DFT results

When an O dangling bond (backed by one Si) near the interface of SiO2 on Si(111) (4.2 Å into the amorphous SiO2 from interface 1, Fermi level at the VBM of Si, against H2 molecules) is calculated with HSE (remark: one site in one model; not checked against measurements), the formation energy from the H-passivated site (charge -1) is 2.82 eV.
When an O-Hf3 dangling bond near the amorphous-HfO2/monolayer-WS2 heterointerface (1.9 Å into the amorphous HfO2 from interface 1, Fermi level at the VBM of monolayer WS2, against H2 molecules) is calculated with HSE06+D3(BJ) (remark: one site in one model; not checked against measurements), the formation energy from the H-passivated site (charge 0) is 2.98 eV and the formation energy from the H-passivated site (charge -1) is 2.35 eV.
We ran HISS on an N dangling bond (backed by two Si) near the interface of SiO2 on Si3N4 (6.0 Å into the amorphous Si3N4 from interface 2, Fermi level at the VBM of amorphous Si3N4, against H2 molecules) (remark: one site in one model; not checked against measurements) and found that its formation energy from the H-passivated site (charge +1) is 2.25 eV, its formation energy from the H-passivated site (charge 0) is 2.76 eV and its formation energy from the H-passivated site (charge -1) is 4.66 eV.
We ran HSE on a threefold-coordinated Si atom with one dangling bond and three C neighbours, near the interface between SiO2 and the polar (0001) and (000-1) faces of 4H-SiC (model no. 2) (0.8 Å into the 4H-SiC from interface 1, the Si face, (0001), of 4H-SiC against SiO2, Fermi level at the VBM of 4H-SiC, against H2 molecules) (remark: one site in one model; not checked against measurements) and found that its formation energy from the H-passivated site (charge +1) is -0.29 eV, its formation energy from the H-passivated site (charge 0) is 1.48 eV and its formation energy from the H-passivated site (charge -1) is 4.41 eV.